titanium niobium nitride TiNbN₂ (space group No. 123) by LAK (remark: doubtful: it includes the strain energy of another functional's geometry) -> relative total energy (P2/m phase taken as zero) 24.14 meV/atom
bismuth antimonide BiSb (space group No. 225) by RPBE (remark: doubtful: it includes the strain energy of another functional's geometry) -> relative total energy (P2/m phase taken as zero) 31.58 meV/atom